{"formula": "bixbyite In2O3", "sg": "Ia-3", "case": "Zn on In's site, C2-symmetric In site, charge +3, 2 unpaired electrons, no free-carrier scattering, 1e20 defects/cm³", "xc": "r2SCAN + T-matrix and Boltzmann transport", "remark": "this method missed its lab check on dopants that give free carriers; the defect's scattering is probably a little low; leaves out scattering by the defect's spin or reorientation; rough, as an atom is too loosely held to be harmonic; sensitive to a small gap between the defect's levels", "lattice thermal conductivity at 200 K [W/(m K)]": 11.1, "lattice thermal conductivity at 400 K [W/(m K)]": 6.53, "lattice thermal conductivity at 600 K [W/(m K)]": 4.84}